DFT results

Ga4AuPtY2 in Amm2
functional: r2SCAN
shear modulus μ: 63.7 GPa
Young's modulus: 161 GPa
Poisson's ratio: 0.26
theoretical density: 9.48 g/cc
bulk modulus B: 111 GPa
AU: 0.38

Bi4Pt3Te2 in P31m
functional: r2SCAN+rVV10
5s-projected electron count per Te site in the occupied bands: 1.9
Te 5s-band center vs. EF (occupied states): -11.71 eV
5p-projected electron count per Te site in the occupied bands: 4.2
Te 5p-band center vs. EF (occupied states): -3.50 eV